Calculated properties

SevenNet-0+D3(BJ) (machine-learned potential) predicts that ZrHf2S6 in P-31m has a bulk modulus of 44 GPa.
r²SCAN predicts that the neutral point defect Vac_Rh in Zr3Fe2Rh in P4/mmm (24-site supercell, all Δμ = 0 relative to the elemental phases) has a formation energy of 2.5 eV.
LAK gives P substituting for Bi in FrRb2Au3Bi2 in R-3m (1 in 8) a theoretical widest gap near the Fermi level of 1.195 eV and a theoretical gap between filled and empty levels of 1.195 eV.
revTPSS predicts that SrCaNCl in R3m (remark: doubtful) has a hole mass (harmonic mean over directions) of 2.624 m_e.
HSE12s gives the (010) surface of Zr2CoS4 in Cm (5.4 Å film) (remark: doubtful: the gap is so narrow that the bands may be crossed or inverted) a theoretical band gap of 0.1 eV.
revTPSS predicts that YBO2Se in Cmc21 has a theoretical smallest direct gap of 2.964 eV.
PET-OMat-S (machine-learned potential) gives Sc3AgAl3Ge2 in P-62m a formation energy of -0.6 eV per atom.
r²SCAN gives a (001) film of LaRuSn (about 10 Å thick (on the ordered crystal's own axes)) a density of states within about 0.2 eV of the Fermi level of 0.387 states/eV per atom.
PBEsol predicts that a (100)-oriented surface of BaMg2Sn2 in P4/nmm (7.3 Å slab) has a density of states within about 0.2 eV of the Fermi level of 0.426 states/eV per atom.
rVV10 gives RaGa2Br6 in R3 an electron effective mass of 1.17 electron masses.
revTPSS predicts that the point defect P_Te (next to 3 Ge and 3 Te) in GST124 in R-3m (site fraction 1/16) (remark: doubtful: it includes the strain energy of another functional's geometry) has a substitution energy of 0.8 eV.
r2SCAN+rVV10 gives a (100)-oriented surface of Be2Zn3SSe4 in I-4m2 (5.7 Å slab) a surface energy of 0.6 J/m².